{"compound": "Cr3Ge", "space_group": "Pm-3n", "system": "+1% uniaxial strain along [111], other dimensions held", "method": "MACE-MPA-0 (machine-learned potential)", "strain energy [meV per atom]": 1.435, "σ (uniaxial, tension positive) [GPa]": 3.787}
{"compound": "tetragonal Ti₅WRu₄", "space_group": "P4/mmm, tetragonal", "system": "at 8 GPa", "method": "PBEsol", "mean atomic volume [Å³/atom]": 13.9}
{"compound": "tetragonal Cs₂Cd₂AsBi", "space_group": "P4mm, tetragonal", "method": "LDA", "enthalpy of formation [eV per atom]": -0.39}
{"compound": "trigonal Sc₂C", "space_group": "P3̄m1, trigonal", "system": "-2.25% biaxial strain in the (0001) plane, other dimensions held", "method": "r2SCAN", "calculated band gap Eg [eV]": 0.00}
{"compound": "triclinic C₁₀H₁₂As₂O₄", "space_group": "P1̄, triclinic", "method": "BEEF-vdW", "mean atomic volume [Å³/atom]": 12.5}
{"compound": "orthorhombic Ag₆InGe", "space_group": "Fmmm, orthorhombic", "method": "WC", "remark": "doubtful: it includes the strain energy of another functional's geometry", "enthalpy of formation [eV per atom]": 0.02}
{"compound": "VNi7", "space_group": "Fm-3m", "method": "optB86b-vdW", "calculated band gap Eg [eV]": 0.00}
{"compound": "Au3Ag", "space_group": "I4/mmm", "method": "vdW-DF", "mean atomic volume [Å³/atom]": 19.3}
{"compound": "cubic GeTe₂", "space_group": "Pa3̄, cubic", "method": "r²SCAN+rVV10", "remark": "doubtful", "mean density of states in a window of roughly ±0.4 eV centred on EF [states/eV per atom]": 0.437}
{"compound": "tetragonal W₂Ta₃Ni", "space_group": "P4/mmm, tetragonal", "system": "+2.25% shear strain between [001] and [100]", "method": "PBEsol", "mean density of states in a window of roughly ±0.2 eV centred on EF [states/eV per atom]": 0.930, "strain energy [meV per atom]": 1.976, "stress in shear [GPa]": 1.780}
{"compound": "monoclinic HfZr₂TiTe₈", "space_group": "P2/m, monoclinic", "system": "at 4 GPa", "method": "r²SCAN+D3(BJ)", "mean density of states in a window of roughly ±0.4 eV centred on EF [states/eV per atom]": 0.318}
{"compound": "Mg3Pb4S7", "space_group": "R-3m", "method": "HSE06", "calculated smallest direct gap [eV]": 1.359}
{"compound": "rhombohedral In₃GaAl₃P₇", "space_group": "R3m, rhombohedral", "method": "SCAN", "calculated band gap Eg [eV]": 1.42}
{"compound": "PuCl3", "system": "sheet", "method": "PBEsol", "remark": "doubtful", "workfunction [eV]": 5.52}
{"compound": "tetragonal MoPd₈", "space_group": "I4/mmm, tetragonal", "method": "optB88-vdW", "calculated band gap Eg [eV]": 0.00}
{"compound": "orthorhombic Al₃BP₃Sb", "space_group": "Amm2, orthorhombic", "method": "PBEsol", "me* [m0]": 0.33}